1. the reaction CH2NCH* → CHNCH* + H* on Ir(111): r2SCAN+rVV10//rev-vdW-DF2 (remark: not checked against measurements) reaction energy E_rxn, non-interacting separate adsorbates 0.22 eV
2. HfO2 in P42/nmc, Fe on Hf's site: r²SCAN (remark: this charge state isn't settled) nearest-neighbour Fe–O distance, charge state +2 1.68 Å, Fe off-site displacement, q = +2 0.02 Å, nearest-neighbour Fe–O distance, charge state -3 2.19 Å, Fe off-site displacement, q = -3 0.22 Å, nearest-neighbour Fe–O distance, charge state -4 1.91 Å, Fe off-site displacement, q = -4 1.36 Å
3. a Si dangling bond (backed by three Si) near the interface of HfSiO4 on Si(001), 0.5 Å into the Si from interface 2, the lower (001) face of Si against HfSiO4, total charge 0, reaction: Si• + H2 → Si-H + H: HSE06 (remark: one path at one site in one model; the released atom ends up bonded, not free; an end point may not be fully relaxed; more than one step, with one saddle converged; this method missed its lab check) E_a (forward) 1.05 eV
4. amorphous oxide with a metal composition of In:Ga:Zn = 3:1:2, In atom (bonded to 5 O at 2.06 to 2.22 Å), defect-free, melt-quenched sample 6: LAK on r2SCAN geometries (remark: such values missed their lab check, which had only other elements; a learned potential made the glass) ¹¹⁵In C_Q -113 MHz
5. an adlayer of C2H5 on Ni(111), 0.85 nm² cell: rev-vdW-DF2 work function for an areal density of 8.3 adsorbates per nm² 3.74 eV, mean net charge per adsorbate from Bader analysis, coverage 8.3 per nm² -0.26 e
6. interstitial O in a non-crystalline In-Ga-Zn mixed oxide (In:Ga:Zn = 2:3:1 by moles of metal), at a site where it rests at charge 0 as a peroxide ion, with O bonded to Ga at 1.94 Å, In at 2.25 Å, Ga at 2.29 Å, and O bonded to In at 2.21 Å, In at 2.35 Å: DD-PBE0 (remark: a learned potential made the glass; not checked against measurements, and a related check on crystals missed; a single hole may be bound too weakly; one site in one model; a lower form of another sort isn't counted) (0/-1) acceptor level below the conduction band 0.90 eV, (-1/-2) double acceptor level below the conduction band 2.05 eV, (0/-1) acceptor level above the valence band 2.62 eV, (-1/-2) double acceptor level above the valence band 1.47 eV
7. ε-NTi2 in #136: r²SCAN (remark: not checked against measurements) squared Drude plasma frequency (ħω_p)² along a 9.87 eV², cc component of the squared intraband plasma frequency, (ħω_p,cc)² 27.0 eV²
8. gas-phase reaction HfCp(OMe)3 → HfCp(OMe)2 + OMe: a collision-limit estimate on ωB97M(2)//PBE0-D3(BJ) (remark: not checked against measurements) log10 k_∞ (s⁻¹), upper bound, 200 °C -32.4, log10 k_∞ (s⁻¹), upper bound, 300 °C -23.4, log10 k_∞ (s⁻¹), upper bound, 400 °C -17.0